Computed values

* SmPd2Al3 [No. 191]: r2SCAN meta-GGA bulk modulus 121 GPa
* ZrCoZn [No. 63]: r2SCAN meta-GGA bulk modulus 131 GPa